PET-MAD-S 1.6 (machine-learned potential) gives PdAuSn8 (C222) (remark: without LO-TO splitting) a highest-frequency Γ mode without LO–TO splitting of 141 cm-1.
LDA gives TiS2 (P-3m1, no. 164) (+1% biaxial strain in the (0001) plane) (remark: without LO-TO splitting) a highest-frequency Γ mode without LO–TO splitting of 385 cm-1.